Computed values

DFT-HSE06 run on YRu2Sb in Fm-3m finished: calculated band-gap energy = 0.17 eV
DFT-HSE06 run on BeB2C2 in Pmmn finished: calculated band-gap energy = 1.09 eV
DFT-r2SCAN run on LiAg3 in Pm-3m finished: calculated band-gap energy = 0.00 eV
DFT-r2SCAN run on Zn3CoS4 in P-43m finished: calculated band-gap energy = 1.62 eV
r2SCAN+U run on columbite-type nickel(II) niobate finished: calculated band-gap energy = 3.16 eV [expt.: band gap 2.2 eV (columbite-type orthorhombic)]
DD-r2SCANH with spin-orbit coupling run on WBSe3 in R3m finished: calculated band-gap energy = 1.74 eV
DFT-HSE06 run on BaCa2Cd4Zn2P6 in C2/m finished: calculated band-gap energy = 1.69 eV
DFT-HSE06 run on PbGeSe2 in R3m finished: calculated band-gap energy = 0.67 eV